Computed values

crystal, symmetry, theory, formation energy [eV per atom]
Fr2VBr6, I4/mmm, r2SCAN+U+rVV10, -1.42